Calculated properties

[hybrid DFT (HSE06)] α-aluminum(III) oxide [R-3c, no. 167], Na substituting for Al (Na_Al), charge -1, spin 1/2, about C1 symmetry: net spin on all the Al atoms = -0.01 electrons, net spin on all the Na atoms = 0.01 electrons, net spin on all the O atoms = 1.00 electrons